Calculations on SiH2Cl2 on clean β-Ga2O3(010) (adsorbed as the whole molecule, 0.73 per square nanometre) with r2SCAN+rVV10 (remark: the surface is metastable, as it has a lower form; at best metastable, as a reacted form is lower in r2SCAN+rVV10) yield a shortest bond from adsorbate Cl to surface Ga of 2.25 Å, a shortest bond from adsorbate Si to surface O of 1.66 Å, a largest Si-Cl bond length change upon adsorption of 0.355 Å and a largest Si-H bond length change upon adsorption of -0.012 Å. Calculations on a free pair of neutral strontium and thallium atoms (head-on approach along the lowest potential curve found, at the stated c.m. energy) with scalar-relativistic PBE0 (remark: not checked against measurements; lacks spin-orbit coupling, which matters here) yield an apsis of the collision at 1 eV of 2.487 Å, an apsis of the collision at 3 eV of 2.234 Å, an apsis of the collision at 10 eV of 1.900 Å, an apsis of the collision at 30 eV of 1.578 Å and an apsis of the collision at 100 eV of 1.245 Å. With ωB97M-V//r2SCAN+rVV10, we obtain for the etch step (*Si)3SiH + H2O2(g) → (*Si)2SiH(OH) + *Si(OH) (H2O2 breaking the Si-Si back bond) on Si(111) covered by 1 ML H (one per top Si atom) (cell area 1.15 nm²) (remark: not checked against measurements) an adsorption energy of the unreacted molecule (negative = exothermic) of -0.20 eV and a ΔE_rxn (separated reactants → product) of -3.61 eV. With DD-PBE0, we obtain for N on O's site in amorphous InGaZnO4 (cooled at 270 K/ps) (at an O site originally bonded to Ga at 1.90 Å, Ga at 2.04 Å, In at 2.12 Å, In at 2.30 Å) (remark: a learned potential made the glass; not checked against measurements, and a related check on crystals missed; one site in one model) a charge-state transition level (+/-) under the CBM of 0.99 eV and a charge-state transition level (+/-) referenced to the VBM of 2.59 eV.